Calculated properties

uncharged aqueous species [Ge(C₆H₄NO₂)(OH)₃(H₂O)], distorted octahedral, singlet, ligand bound by 1 carboxyl O and 1 ring N; ligand, in any protonation state: picolinate; B3LYP-D4/C-PCM with no outer waters; bond length from Ge to the ligand's carboxyl O 1.953 Å; bond length from Ge to the ligand's ring N 2.053 Å; shortest bond length from Ge to hydroxide 1.822 Å; longest bond length from Ge to hydroxide 1.827 Å; bond length from Ge to water 2.307 Å